Simulation summary

| compound | space group | system | functional | remark | result |
|---|---|---|---|---|---|
| GeSb2Se4 | R-3m | shear strain of +3.38% between the [11-20] and [0001] directions | DFT-LDA | - | strain-induced change in total energy 3.693 meV/atom; shear component of the stress tensor 1.457 GPa |
| In (indium) | I4/mmm | under biaxial strain of +3% in the (001) plane, other dimensions fixed | PET-OMAD-S (machine-learned potential) | doubtful | strain-induced change in total energy 10.96 meV/atom; average of the two in-plane principal stresses (tension taken as positive) 2.167 GPa |
| PbSnTe2 | P4/mmm | ε_[001] = +0.8%, uniaxial | vdW-DF-cx | - | strain-induced change in total energy 0.811 meV/atom; uniaxial stress (+ tensile, − compressive) 0.926 GPa |
| ZnSiO3 | R32 | +1% biaxial strain in the (0001) plane | MACE-MPA-0 (machine-learned potential) | - | strain-induced change in total energy 2.566 meV/atom; average of the two in-plane principal stresses (tension taken as positive) 4.373 GPa |
| CuGaO2 (copper gallium oxide) | R3m | under biaxial strain of -3% in the (0001) plane | MACE-MPA-0 (machine-learned potential) | - | strain-induced change in total energy 13.33 meV/atom; average of the two in-plane principal stresses (tension taken as positive) -4.984 GPa |
| Mo3InSe3 | P63/m | -3% biaxial strain in the (0001) plane | DFT (PBEsol) | - | strain-induced change in total energy 7.787 meV/atom; average of the two in-plane principal stresses (tension taken as positive) -1.831 GPa |
| GeSi2 | P-3m1 | under biaxial strain of -1.2% in the (0001) plane | Tersoff (force field) | - | strain-induced change in total energy 3.916 meV/atom; average of the two in-plane principal stresses (tension taken as positive) -2.541 GPa |
| Ba4PbTi5O15 | P4/mmm | -1.5% uniaxial strain along [110], other dimensions held | DFT (PBE) | - | strain-induced change in total energy 3.135 meV/atom; uniaxial stress (+ tensile, − compressive) -4.849 GPa |
| CoFeMnNi | Pmmm | ε_[100] = -2%, uniaxial | MEAM (force field) | - | strain-induced change in total energy 1.746 meV/atom; uniaxial stress (+ tensile, − compressive) -2.349 GPa |
| NbTa2W3 | Cmmm | under biaxial strain of -1% in the (001) plane | PET-OMAD-S (machine-learned potential) | - | strain-induced change in total energy 2.997 meV/atom; average of the two in-plane principal stresses (tension taken as positive) -2.929 GPa |
| BPS4 | I222 | +1.2% biaxial strain in the (001) plane | CHGNet 0.3.0+D3(BJ) (machine-learned potential) | doubtful: it relaxed to a cell whose proportions differ from the given one's by over 8% | strain-induced change in total energy 0.283 meV/atom; average of the two in-plane principal stresses (tension taken as positive) 0.182 GPa |
| 2H-MoTe2 | P63/mmc | +4.5% biaxial strain in the (0001) plane | rev-vdW-DF2 | - | strain-induced change in total energy 43.60 meV/atom; average of the two in-plane principal stresses (tension taken as positive) 5.814 GPa |
| hexagonal lithium phosphide | P6_3/mmc | under biaxial strain of +2% in the (0001) plane | DFT (r2SCAN) | - | strain-induced change in total energy 4.318 meV/atom; average of the two in-plane principal stresses (tension taken as positive) 2.258 GPa |
| Ga2AlN3 | P3m1 | +1.6% biaxial strain in the (10-10) plane | PET-MAD-S 1.6 (machine-learned potential) | - | strain-induced change in total energy 6.964 meV/atom; average of the two in-plane principal stresses (tension taken as positive) 6.160 GPa |
| Ba3O9Ti2Zr | Cmmm | uniaxial ε_[100] = +3%, ε⊥ = 0 | rigid-ion Morse (force field) | - | strain-induced change in total energy 10.90 meV/atom; uniaxial stress (+ tensile, − compressive) 8.355 GPa |
| MgO2Zn | R-3m | ε_[0001] = -2%, uniaxial | rigid-ion Morse (force field) | - | strain-induced change in total energy 3.260 meV/atom; uniaxial stress (+ tensile, − compressive) -5.553 GPa |